Relaxed structures from a DFT study of Ta(NMe2)5 adsorbed on Ge(100)-(2×1), with one H on each dimer atom

They can include metastable forms and reference structures, such as a clean host or a free molecule. Learned potentials proposed many of the starting structures, and made any amorphous part.

A slab (C10Ge56H54N5Ta), relaxed in r2SCAN+rVV10 with the first 32 atoms held:
126
Lattice="11.3135 0 0 0 11.3135 0 0 0 35" pbc="T T F"
H 3.677 0.849 5.007
H 9.331 0.846 5
H 4.808 1.98 5.007
H 10.467 1.982 5
H 0.846 3.674 5
H 6.505 3.677 5.007
H 1.982 4.811 5
H 7.637 4.808 5.007
H 3.674 6.503 5
H 9.334 6.505 5.007
H 4.811 7.639 5
H 10.465 7.637 5.007
H 0.849 9.334 5.007
H 6.503 9.331 5
H 1.98 10.465 5.007
H 7.639 10.467 5
Ge 2.828 0 5.937
Ge 8.485 0 5.937
Ge 0 2.828 5.937
Ge 5.657 2.828 5.937
Ge 2.828 5.657 5.937
Ge 8.485 5.657 5.937
Ge 0 8.485 5.937
Ge 5.657 8.485 5.937
Ge 1.414 1.414 7.352
Ge 7.071 1.414 7.352
Ge 4.243 4.243 7.352
Ge 9.899 4.243 7.352
Ge 1.414 7.071 7.352
Ge 7.071 7.071 7.352
Ge 4.243 9.899 7.352
Ge 9.899 9.899 7.352
Ge 11.292 0.021 8.76
Ge 8.513 2.801 8.756
Ge 2.805 2.851 8.757
Ge 0.022 5.635 8.759
Ge 5.634 5.679 8.757
Ge 2.846 8.467 8.759
Ge 8.464 8.508 8.757
Ge 5.679 11.292 8.759
Ge 4.237 1.413 10.083
Ge 7.075 4.237 10.072
Ge 9.902 7.075 10.084
Ge 1.411 9.901 10.093
Ge 4.238 7.073 10.247
Ge 9.904 1.412 10.26
Ge 1.409 4.236 10.255
Ge 7.078 9.905 10.253
Ge 5.663 2.824 11.433
Ge 8.488 5.651 11.431
Ge 2.822 0.008 11.455
Ge 11.308 8.488 11.458
Ge 8.495 -0.001 11.725
Ge 0.002 2.822 11.729
Ge 2.821 5.656 11.702
Ge 5.656 8.491 11.695
Ge 1.496 1.327 13.038
Ge 6.992 1.498 13.002
Ge 4.325 4.162 12.973
Ge 9.814 4.327 13.002
Ge 7.148 6.99 12.967
Ge 1.328 7.146 13.004
Ge 9.987 9.819 13.034
Ge 4.167 9.983 12.991
Ge 7.929 3.386 14.241
Ge 6.17 5.145 14.231
Ge 8.996 7.937 14.248
Ge 5.135 0.527 14.257
Ge 3.386 2.306 14.252
Ge 10.775 6.186 14.268
Ge 2.321 8.997 14.252
Ge 0.551 10.763 14.305
H 5.506 0.146 15.7
H 3.069 2.724 15.697
H 8.277 3.049 15.696
H 5.794 5.523 15.674
H 11.139 5.805 15.714
H 8.555 8.278 15.681
H 2.747 8.581 15.669
H 0.191 11.119 15.766
H 10.84 2.728 15.906
H 8.457 10.823 16.037
H 9.216 1.08 16.358
H 1.047 1.994 16.444
H 3.04 0.233 16.746
C 8.618 0.288 16.803
C 0.211 2.613 16.768
H 10.45 9.083 16.757
H 0.689 8.234 16.87
H 7.625 0.695 17.049
H 0.593 3.621 16.996
C 11.134 8.592 17.448
H 2.316 10.058 17.378
H 9.028 3.044 17.623
H 8.319 9.175 17.745
C 2.749 11.012 17.667
H 10.635 7.693 17.846
N 10.873 2.023 17.907
H 2.798 2.295 17.989
N 9.275 11.061 17.971
H 3.679 10.825 18.224
N 1.809 0.469 18.447
C 9.802 2.871 18.388
N 0.211 9.496 18.5
C 8.5 9.952 18.502
Ta 11.124 0.169 18.716
H 10.192 3.858 18.678
H 7.515 10.304 18.84
C 2.421 1.724 18.85
H 2.014 8.449 18.918
H 9.311 2.433 19.259
H 9.009 9.487 19.347
H 1.71 2.354 19.385
C 1.115 8.838 19.422
H 3.281 1.534 19.509
H 0.621 7.981 19.905
H 1.446 9.522 20.205
H 8.74 0.414 20.558
N 10.841 0.426 20.661
H 1.57 0.494 21.156
C 9.537 0.493 21.296
C 0.594 0.546 21.638
H 9.413 1.444 21.833
H 9.411 10.996 22.027
H 0.528 1.501 22.178
H 0.537 11.055 22.384

A slab (C10Ge56H54N5Ta), relaxed in r2SCAN+rVV10 with the first 32 atoms held:
126
Lattice="11.3135 0 0 0 11.3135 0 0 0 35" pbc="T T F"
H 3.677 0.849 5.007
H 9.331 0.846 5
H 4.808 1.98 5.007
H 10.467 1.982 5
H 0.846 3.674 5
H 6.505 3.677 5.007
H 1.982 4.811 5
H 7.637 4.808 5.007
H 3.674 6.503 5
H 9.334 6.505 5.007
H 4.811 7.639 5
H 10.465 7.637 5.007
H 0.849 9.334 5.007
H 6.503 9.331 5
H 1.98 10.465 5.007
H 7.639 10.467 5
Ge 2.828 0 5.937
Ge 8.485 0 5.937
Ge 0 2.828 5.937
Ge 5.657 2.828 5.937
Ge 2.828 5.657 5.937
Ge 8.485 5.657 5.937
Ge 0 8.485 5.937
Ge 5.657 8.485 5.937
Ge 1.414 1.414 7.352
Ge 7.071 1.414 7.352
Ge 4.243 4.243 7.352
Ge 9.899 4.243 7.352
Ge 1.414 7.071 7.352
Ge 7.071 7.071 7.352
Ge 4.243 9.899 7.352
Ge 9.899 9.899 7.352
Ge 11.286 0.028 8.756
Ge 8.506 2.808 8.76
Ge 2.806 2.85 8.759
Ge 0.021 5.634 8.757
Ge 5.639 5.676 8.759
Ge 2.85 8.464 8.757
Ge 8.463 8.508 8.759
Ge 5.679 11.293 8.757
Ge 4.245 1.416 10.084
Ge 7.073 4.241 10.093
Ge 9.898 7.067 10.082
Ge 1.411 9.906 10.073
Ge 4.246 7.069 10.247
Ge 9.895 1.419 10.26
Ge 1.406 4.237 10.254
Ge 7.074 9.907 10.254
Ge 2.82 0.005 11.437
Ge 11.309 8.494 11.429
Ge 5.66 2.823 11.455
Ge 8.492 5.653 11.456
Ge 8.482 0.009 11.726
Ge 11.304 2.83 11.728
Ge 2.827 5.652 11.698
Ge 5.661 8.487 11.701
Ge 1.493 1.332 13.007
Ge 6.988 1.503 13.034
Ge 4.315 4.158 12.995
Ge 9.81 4.324 13.036
Ge 7.157 6.999 12.995
Ge 1.334 7.156 12.968
Ge 9.983 9.819 12.999
Ge 4.158 9.979 12.977
Ge 6.164 5.151 14.246
Ge 10.798 6.209 14.247
Ge 2.309 9 14.236
Ge 0.549 10.761 14.248
Ge 5.106 0.519 14.254
Ge 3.353 2.298 14.265
Ge 7.932 3.379 14.303
Ge 9.019 7.961 14.263
H 5.444 0.1 15.695
H 2.974 2.679 15.707
H 5.744 5.58 15.661
H 11.238 5.871 15.68
H 8.649 8.344 15.706
H 2.685 8.618 15.679
H 0.193 11.098 15.702
H 8.283 3.012 15.764
H 11.178 3.356 15.911
H 10.402 1.806 16.284
H 8.952 11.122 16.287
H 5.552 2.386 16.589
C 11.035 2.592 16.696
H 7.406 0.514 16.796
H 0.716 2.163 16.897
H 9.433 5.184 16.879
H 7.84 5.965 16.856
H 6.263 3.928 17.084
C 8.296 0 17.154
C 5.8 3.018 17.46
C 8.666 5.634 17.506
H 8 10.327 17.544
H 0.232 4.967 17.728
H 10.856 11.232 17.73
N 10.45 3.152 17.89
H 4.842 3.282 17.934
H 9.082 6.545 17.965
H 5.625 0.501 18.214
N 8.968 0.793 18.157
N 6.679 2.342 18.38
C 0.007 4.166 18.449
N 8.21 4.692 18.499
C 10.193 0.135 18.579
H 6.296 5.608 18.623
Ta 8.65 2.717 18.74
H 0.97 3.725 18.748
C 6.001 1.205 18.973
H 9.966 10.486 19.063
H 10.745 0.753 19.29
H 10.872 4.629 19.329
C 7.122 5.275 19.268
H 6.667 0.652 19.636
H 5.132 1.539 19.559
H 7.473 6.158 19.822
H 6.721 4.557 19.986
N 8.921 2.614 20.703
H 8.66 0.532 20.846
H 9.225 4.678 20.974
C 8.838 1.394 21.486
C 9.198 3.757 21.555
H 9.77 1.222 22.042
H 10.164 3.641 22.065
H 8.023 1.453 22.221
H 8.427 3.864 22.33

A slab (C10Ge56H54N5Ta), relaxed in r2SCAN+rVV10 with the first 32 atoms held:
126
Lattice="11.3135 0 0 0 11.3135 0 0 0 35" pbc="T T F"
H 3.677 0.849 5.007
H 9.331 0.846 5
H 4.808 1.98 5.007
H 10.467 1.982 5
H 0.846 3.674 5
H 6.505 3.677 5.007
H 1.982 4.811 5
H 7.637 4.808 5.007
H 3.674 6.503 5
H 9.334 6.505 5.007
H 4.811 7.639 5
H 10.465 7.637 5.007
H 0.849 9.334 5.007
H 6.503 9.331 5
H 1.98 10.465 5.007
H 7.639 10.467 5
Ge 2.828 0 5.937
Ge 8.485 0 5.937
Ge 0 2.828 5.937
Ge 5.657 2.828 5.937
Ge 2.828 5.657 5.937
Ge 8.485 5.657 5.937
Ge 0 8.485 5.937
Ge 5.657 8.485 5.937
Ge 1.414 1.414 7.352
Ge 7.071 1.414 7.352
Ge 4.243 4.243 7.352
Ge 9.899 4.243 7.352
Ge 1.414 7.071 7.352
Ge 7.071 7.071 7.352
Ge 4.243 9.899 7.352
Ge 9.899 9.899 7.352
Ge 11.291 0.025 8.758
Ge 8.507 2.807 8.758
Ge 2.804 2.851 8.758
Ge 0.025 5.632 8.757
Ge 5.636 5.679 8.759
Ge 2.85 8.462 8.757
Ge 8.464 8.505 8.758
Ge 5.678 11.293 8.757
Ge 4.239 1.415 10.083
Ge 7.072 4.243 10.086
Ge 9.903 7.067 10.081
Ge 1.415 9.902 10.079
Ge 7.072 9.902 10.249
Ge 9.902 1.421 10.256
Ge 1.412 4.239 10.258
Ge 4.24 7.069 10.253
Ge 5.65 2.832 11.444
Ge 8.497 5.649 11.446
Ge 0.002 8.488 11.437
Ge 2.828 11.312 11.445
Ge 8.486 0.006 11.707
Ge -0.001 2.83 11.729
Ge 2.826 5.652 11.715
Ge 5.657 8.488 11.702
Ge 1.5 1.327 13.009
Ge 6.984 1.498 12.993
Ge 4.32 4.159 13.012
Ge 9.819 4.327 13.03
Ge 7.157 6.995 12.978
Ge 1.328 7.152 12.994
Ge 9.982 9.822 12.99
Ge 4.165 9.979 12.999
Ge 6.193 5.144 14.242
Ge 9.005 7.969 14.246
Ge 5.131 0.526 14.26
Ge 3.363 2.285 14.271
Ge 7.932 3.362 14.259
Ge 10.773 6.218 14.261
Ge 2.304 9.006 14.251
Ge 0.539 10.762 14.253
H 5.513 0.15 15.703
H 2.977 2.642 15.716
H 8.248 2.974 15.714
H 3.216 5.212 15.659
H 5.863 5.559 15.684
H 11.161 5.893 15.708
H 8.624 8.346 15.69
H 2.672 8.644 15.701
H 0.166 11.105 15.705
H 0.141 2.148 15.763
H 0.795 3.783 15.937
H 10.378 3.497 16.157
C 0.065 3.08 16.344
H 1.919 6.053 16.527
C 2.927 5.652 16.627
H 3.615 6.488 16.82
H 4.729 3.702 16.971
H 9.489 5.859 17.291
H 11.301 7.486 17.599
H 10.948 0.831 17.689
N 0.314 2.826 17.743
N 2.993 4.668 17.691
C 4.349 4.184 17.883
H 2.697 1.606 17.989
H 9.63 4.265 18.066
H 5.031 5.013 18.12
C 10.792 1.765 18.25
H 9.719 2.004 18.167
C 9.873 5.321 18.172
N 11.298 5.511 18.335
C 0.267 6.927 18.506
H 4.388 3.459 18.695
H 1.327 7.098 18.697
Ta 1.438 4.142 18.805
C 2.603 1.366 19.049
H 9.317 5.712 19.039
H 1.922 0.507 19.14
H 11.011 1.575 19.302
H 11.012 7.363 19.341
H 3.587 1.04 19.416
N 2.136 2.515 19.81
H 3.696 4.875 20.574
N 1.608 5.127 20.567
H 10.897 5.529 20.925
C 2.03 2.158 21.208
C 2.9 5.27 21.206
H 1.379 1.28 21.346
C 0.551 5.606 21.424
H 3.117 6.331 21.402
H 3.01 1.892 21.631
H 0.71 6.656 21.71
H 1.615 2.98 21.785
H 2.951 4.746 22.173
H 0.492 5.03 22.362

A slab (C10Ge56H54N5Ta), relaxed in r2SCAN+rVV10 with the first 32 atoms held:
126
Lattice="11.3135 0 0 0 11.3135 0 0 0 35" pbc="T T F"
H 3.677 0.849 5.007
H 9.331 0.846 5
H 4.808 1.98 5.007
H 10.467 1.982 5
H 0.846 3.674 5
H 6.505 3.677 5.007
H 1.982 4.811 5
H 7.637 4.808 5.007
H 3.674 6.503 5
H 9.334 6.505 5.007
H 4.811 7.639 5
H 10.465 7.637 5.007
H 0.849 9.334 5.007
H 6.503 9.331 5
H 1.98 10.465 5.007
H 7.639 10.467 5
Ge 2.828 0 5.937
Ge 8.485 0 5.937
Ge 0 2.828 5.937
Ge 5.657 2.828 5.937
Ge 2.828 5.657 5.937
Ge 8.485 5.657 5.937
Ge 0 8.485 5.937
Ge 5.657 8.485 5.937
Ge 1.414 1.414 7.352
Ge 7.071 1.414 7.352
Ge 4.243 4.243 7.352
Ge 9.899 4.243 7.352
Ge 1.414 7.071 7.352
Ge 7.071 7.071 7.352
Ge 4.243 9.899 7.352
Ge 9.899 9.899 7.352
Ge 11.289 0.023 8.754
Ge 8.503 2.811 8.754
Ge 2.808 2.851 8.758
Ge 0.024 5.635 8.762
Ge 5.632 5.682 8.758
Ge 2.856 8.46 8.756
Ge 8.463 8.505 8.759
Ge 5.678 11.289 8.762
Ge 4.249 1.423 10.088
Ge 7.066 4.245 10.08
Ge 9.891 7.064 10.089
Ge 1.417 9.9 10.073
Ge 9.894 1.415 10.242
Ge 1.427 4.249 10.257
Ge 4.245 7.075 10.26
Ge 7.064 9.886 10.259
Ge 2.822 0.009 11.436
Ge 0.001 8.488 11.432
Ge 5.655 2.845 11.455
Ge 8.464 5.658 11.454
Ge 8.474 0.004 11.698
Ge 11.306 2.835 11.691
Ge 2.862 5.643 11.728
Ge 5.677 8.456 11.739
Ge 1.489 1.354 12.986
Ge 7.009 1.519 12.996
Ge 4.425 4.232 13.049
Ge 9.791 4.297 12.981
Ge 1.338 7.15 12.984
Ge 9.971 9.82 12.979
Ge 4.162 9.988 12.987
Ge 7.09 6.885 13.064
Ge 5.106 0.579 14.211
Ge 3.355 2.353 14.212
Ge 10.764 6.173 14.201
Ge 9.008 7.936 14.203
Ge 2.272 9.048 14.233
Ge 0.508 10.807 14.238
Ge 7.915 3.398 14.275
Ge 6.134 5.165 14.614
H 2.182 6.358 15.636
H 5.578 9.295 15.559
H 5.447 0.243 15.685
H 2.992 2.635 15.693
H 8.416 2.902 15.658
H 11.09 5.794 15.663
H 8.765 8.314 15.689
H 2.632 8.706 15.705
H 0.141 11.163 15.697
H 4.907 7.679 15.77
H 6.645 7.937 15.969
H 3.748 5.673 16.075
C 5.66 8.377 16.149
C 2.728 5.837 16.428
H 2.255 4.857 16.563
H 5.582 5.74 16.879
H 3.69 10.423 17.341
H 0.782 7.485 17.365
H 6.262 10.595 17.443
N 5.451 8.664 17.559
N 2.683 6.599 17.668
H 2.002 10.608 17.816
H 5.673 3.69 17.892
N 5.51 5.805 17.924
H 7.536 5.178 18.019
H 7.294 6.933 17.954
H 4.021 4.312 18.063
H 0.761 5.88 18.116
C 1.302 6.833 18.078
H 7.377 9.37 18.062
C 6.329 9.697 18.068
C 3.023 10.489 18.199
C 5.057 4.468 18.353
C 6.904 6.003 18.364
Ta 4.118 7.626 18.533
H 3.27 0.081 18.77
N 3.132 9.303 19.044
H 1.253 7.292 19.067
H 6.049 9.97 19.088
H 5.142 4.394 19.438
H 6.936 6.048 19.454
H 1.222 9.565 19.914
C 2.278 9.46 20.205
H 2.918 5.504 20.359
N 4.322 7.063 20.415
H 5.729 8.571 20.819
H 2.544 10.367 20.767
H 2.36 8.603 20.874
C 3.543 6.035 21.077
C 5.152 7.805 21.341
H 4.197 5.302 21.57
H 2.895 6.467 21.853
H 5.862 7.143 21.853
H 4.545 8.304 22.11

A slab (C10Ge56H54N5Ta), relaxed in r2SCAN+rVV10 with the first 32 atoms held:
126
Lattice="11.3135 0 0 0 11.3135 0 0 0 35" pbc="T T F"
H 3.677 0.849 5.007
H 9.331 0.846 5
H 4.808 1.98 5.007
H 10.467 1.982 5
H 0.846 3.674 5
H 6.505 3.677 5.007
H 1.982 4.811 5
H 7.637 4.808 5.007
H 3.674 6.503 5
H 9.334 6.505 5.007
H 4.811 7.639 5
H 10.465 7.637 5.007
H 0.849 9.334 5.007
H 6.503 9.331 5
H 1.98 10.465 5.007
H 7.639 10.467 5
Ge 2.828 0 5.937
Ge 8.485 0 5.937
Ge 0 2.828 5.937
Ge 5.657 2.828 5.937
Ge 2.828 5.657 5.937
Ge 8.485 5.657 5.937
Ge 0 8.485 5.937
Ge 5.657 8.485 5.937
Ge 1.414 1.414 7.352
Ge 7.071 1.414 7.352
Ge 4.243 4.243 7.352
Ge 9.899 4.243 7.352
Ge 1.414 7.071 7.352
Ge 7.071 7.071 7.352
Ge 4.243 9.899 7.352
Ge 9.899 9.899 7.352
Ge 11.287 0.026 8.746
Ge 8.5 2.812 8.755
Ge 2.811 2.851 8.759
Ge 0.022 5.636 8.768
Ge 5.639 5.673 8.757
Ge 2.864 8.448 8.753
Ge 8.459 8.508 8.758
Ge 5.677 11.294 8.769
Ge 1.416 9.895 10.044
Ge 4.256 1.438 10.101
Ge 7.068 4.242 10.095
Ge 9.874 7.061 10.09
Ge 9.893 1.416 10.237
Ge 1.437 4.251 10.26
Ge 4.255 7.057 10.26
Ge 7.063 9.885 10.264
Ge -0.001 8.491 11.401
Ge 2.825 11.303 11.404
Ge 5.664 2.856 11.494
Ge 8.454 5.658 11.478
Ge 8.475 0.009 11.697
Ge 11.305 2.84 11.68
Ge 2.883 5.629 11.745
Ge 5.68 8.437 11.74
Ge 1.482 1.331 12.938
Ge 1.343 7.156 12.937
Ge 7.014 1.511 13.021
Ge 9.807 4.307 12.991
Ge 9.976 9.819 12.953
Ge 4.154 9.961 12.953
Ge 4.444 4.227 13.13
Ge 7.101 6.9 13.11
Ge 5.118 0.5 14.202
Ge 3.356 2.273 14.179
Ge 10.801 6.194 14.186
Ge 9.028 7.953 14.208
Ge 2.253 9.045 14.188
Ge 0.505 10.806 14.209
Ge 7.954 3.389 14.301
Ge 6.191 5.191 14.715
H 3.598 6.258 15.49
H 8.513 2.86 15.645
H 2.224 5.124 15.555
H 11.235 5.833 15.621
H 2.578 8.688 15.648
H 5.428 0.096 15.657
H 2.921 2.493 15.653
H 8.767 8.371 15.67
H 0.15 11.171 15.665
H 4.937 8.572 15.757
H 5.418 2.712 16.212
C 2.948 5.688 16.151
H 6.575 8.058 16.188
H 4.046 4.029 16.348
C 5.628 8.408 16.594
H 9.495 6.213 16.805
H 2.403 6.375 16.794
H 6.771 1.815 16.868
H 8.67 4.66 16.979
N 3.751 4.769 16.984
C 5.921 2.45 17.145
H 5.788 9.385 17.071
H 3.17 8.345 17.443
H 1.955 3.754 17.494
C 8.912 5.59 17.489
N 5.087 7.454 17.553
H 5.236 1.826 17.741
Ta 5.852 5.597 17.792
H 8.737 8.139 17.824
N 6.36 3.623 17.863
N 7.712 6.297 17.902
C 2.869 4.121 17.973
C 3.906 8.015 18.184
H 8.219 2.784 18.407
H 3.385 3.282 18.433
H 9.555 5.366 18.353
C 8.092 7.566 18.502
H 2.604 4.844 18.744
H 7.219 8.17 18.736
H 4.176 8.905 18.772
C 7.326 3.215 18.879
H 3.437 7.292 18.851
H 8.658 7.395 19.429
H 6.904 2.446 19.54
H 7.634 4.061 19.494
N 5.268 5.577 19.718
H 4.894 3.514 19.905
H 5.659 7.621 20.064
C 4.899 4.417 20.508
C 5.387 6.721 20.608
H 3.9 4.545 20.95
H 4.443 6.911 21.138
H 5.601 4.272 21.341
H 6.155 6.535 21.371

A slab (C10Ge56H54N5Ta), relaxed in r2SCAN+rVV10 with the first 32 atoms held:
126
Lattice="11.3135 0 0 0 11.3135 0 0 0 35" pbc="T T F"
H 3.677 0.849 5.007
H 9.331 0.846 5
H 4.808 1.98 5.007
H 10.467 1.982 5
H 0.846 3.674 5
H 6.505 3.677 5.007
H 1.982 4.811 5
H 7.637 4.808 5.007
H 3.674 6.503 5
H 9.334 6.505 5.007
H 4.811 7.639 5
H 10.465 7.637 5.007
H 0.849 9.334 5.007
H 6.503 9.331 5
H 1.98 10.465 5.007
H 7.639 10.467 5
Ge 2.828 0 5.937
Ge 8.485 0 5.937
Ge 0 2.828 5.937
Ge 5.657 2.828 5.937
Ge 2.828 5.657 5.937
Ge 8.485 5.657 5.937
Ge 0 8.485 5.937
Ge 5.657 8.485 5.937
Ge 1.414 1.414 7.352
Ge 7.071 1.414 7.352
Ge 4.243 4.243 7.352
Ge 9.899 4.243 7.352
Ge 1.414 7.071 7.352
Ge 7.071 7.071 7.352
Ge 4.243 9.899 7.352
Ge 9.899 9.899 7.352
Ge 11.289 0.023 8.753
Ge 8.502 2.811 8.754
Ge 2.808 2.85 8.758
Ge 0.024 5.635 8.762
Ge 5.631 5.682 8.757
Ge 2.855 8.46 8.757
Ge 8.463 8.505 8.759
Ge 5.678 11.289 8.763
Ge 4.249 1.422 10.089
Ge 7.065 4.245 10.079
Ge 9.889 7.063 10.089
Ge 1.416 9.9 10.073
Ge 9.894 1.414 10.242
Ge 1.426 4.248 10.257
Ge 4.244 7.074 10.26
Ge 7.064 9.886 10.259
Ge 2.822 0.007 11.438
Ge 11.312 8.488 11.431
Ge 5.654 2.845 11.455
Ge 8.461 5.658 11.454
Ge 8.474 0.003 11.698
Ge 11.305 2.834 11.692
Ge 2.861 5.641 11.728
Ge 5.676 8.455 11.739
Ge 1.488 1.352 12.987
Ge 7.009 1.518 12.995
Ge 4.424 4.231 13.05
Ge 9.789 4.296 12.98
Ge 1.335 7.149 12.981
Ge 9.97 9.82 12.98
Ge 4.161 9.985 12.989
Ge 7.088 6.885 13.065
Ge 5.107 0.577 14.21
Ge 3.356 2.349 14.212
Ge 10.76 6.173 14.199
Ge 9.004 7.936 14.203
Ge 2.271 9.043 14.233
Ge 0.508 10.805 14.239
Ge 7.913 3.397 14.276
Ge 6.133 5.165 14.616
H 2.167 6.347 15.619
H 5.578 9.295 15.58
H 5.453 0.242 15.684
H 2.993 2.63 15.693
H 8.417 2.899 15.658
H 11.083 5.791 15.66
H 8.76 8.313 15.69
H 2.628 8.692 15.704
H 0.142 11.16 15.699
H 4.91 7.676 15.775
H 6.643 7.942 16.011
H 3.734 5.668 16.061
C 5.651 8.377 16.171
C 2.712 5.822 16.41
H 2.244 4.838 16.533
H 5.572 5.746 16.877
H 3.63 10.407 17.346
H 0.748 7.446 17.363
H 6.197 10.604 17.48
N 5.411 8.661 17.575
N 2.655 6.572 17.655
H 1.938 10.579 17.814
H 5.674 3.687 17.876
N 5.487 5.8 17.921
H 4.012 4.29 18.02
H 7.516 5.19 18.042
H 7.26 6.943 17.985
H 0.74 5.831 18.092
C 1.273 6.789 18.067
H 7.318 9.391 18.113
C 6.266 9.705 18.103
C 2.959 10.465 18.2
C 5.041 4.455 18.331
C 6.872 6.007 18.383
Ta 4.074 7.61 18.531
H 3.197 0.056 18.777
N 3.071 9.277 19.04
H 1.22 7.234 19.063
H 5.965 9.97 19.119
H 5.105 4.373 19.417
H 6.887 6.046 19.474
H 1.153 9.521 19.897
C 2.207 9.423 20.195
H 2.875 5.473 20.334
N 4.269 7.042 20.412
H 5.66 8.557 20.839
H 2.462 10.33 20.761
H 2.291 8.565 20.863
C 3.488 6.005 21.061
C 5.083 7.785 21.351
H 4.14 5.275 21.56
H 2.828 6.431 21.831
H 5.792 7.125 21.867
H 4.464 8.276 22.115
